Computed values

1. Tm3Mn3Ga2Si (P-62m, no. 189): r2SCAN average atomic basin volume of thulium from Bader analysis 16.3 Å³, average atomic basin volume of manganese from Bader analysis 16.8 Å³, average atomic basin volume of gallium from Bader analysis 25.1 Å³, average atomic basin volume of silicon from Bader analysis 23.0 Å³